Simulation summary

At the r²SCAN level, Mn2RuSi (space group F-43m) shows a vibrational Helmholtz free energy at 50 K of 40 meV atom⁻¹, a vibrational Helmholtz free energy at 100 K of 37 meV atom⁻¹, a vibrational Helmholtz free energy at 200 K of 24 meV atom⁻¹, a vibrational Helmholtz free energy at 298 K of 0.0 meV atom⁻¹, a vibrational Helmholtz free energy at 600 K of -114 meV atom⁻¹ and a vibrational Helmholtz free energy at 1000 K of -324 meV atom⁻¹. According to r2SCAN+rVV10, Cu2BeSiTe4 (space group I-42m) has a vibrational Helmholtz free energy at 50 K of 33 meV atom⁻¹, a vibrational Helmholtz free energy at 100 K of 29 meV atom⁻¹, a vibrational Helmholtz free energy at 200 K of 8 meV atom⁻¹, a vibrational Helmholtz free energy at 298 K of -23 meV atom⁻¹, a vibrational Helmholtz free energy at 600 K of -160 meV atom⁻¹ and a vibrational Helmholtz free energy at 1000 K of -401 meV atom⁻¹.